Within a mean-field microkinetic model on rev-vdW-DF2 (worse than guessing on published processes), thermal ALD of RuSi on Ru/Si-terminated CsCl-type RuSi(110) from Ru(EtCp)2, then SiH3CH3 (doses: 10 Pa for 2 s then 100 Pa for 10 s, with 5 s purges) (remark: this model missed its lab check; growth from the precursor alone may be false; the model has no sink for the precursor's carbon, so any that stays limits growth; no growth of RuSi, with solid C favoured; that may be false, as this functional puts deposition too far uphill; not yet steady) is found to have a net areal density of Ru atoms added per cycle at 100 °C of 0.00 atoms/nm² and a net areal density of Si atoms added per cycle at 100 °C of 0.0086 atoms/nm².
Within a mean-field microkinetic model on rev-vdW-DF2 (worse than guessing on published processes), the Ru(butadiene)(ethylbenzene)/NH3 thermal ALD process for Ru on Ru(10-15) (doses: 10 Pa for 2 s then 100 Pa for 10 s, with 5 s purges, PhEt: ethylbenzene) (remark: this model missed its lab check; every site acts as a step edge in the model; the precursor already loosens a ligand as it lands; the model has no sink for the precursor's carbon, so any that stays limits growth; no growth of Ru, with solid C favoured; that may be false, as this functional puts deposition too far uphill) is found to have a net areal density of Ru atoms added per cycle at 100 °C of 0.00 atoms/nm², a net areal density of Ru atoms added per cycle at 200 °C of 0.00 atoms/nm², a net areal density of Ru atoms added per cycle at 300 °C of 0.00 atoms/nm² and a net areal density of Ru atoms added per cycle at 400 °C of 0.00 atoms/nm².